According to r²SCAN+rVV10, Sc₂SrSe₄ [Pnma] has a density of 4.78 g/cm³, an energy above competing phases of -28 meV/atom and a cohesive energy of 5.15 eV/atom.

At the r2SCAN meta-GGA level, Ag₂BaGeS₄ [I-42m] shows a density of 4.85 g/cm³, an energy above competing phases of -33 meV/atom and a cohesive energy of 3.87 eV/atom. As measured, it has a density of 4.898 g/cm³ (tetragonal, calculated from X-ray cell).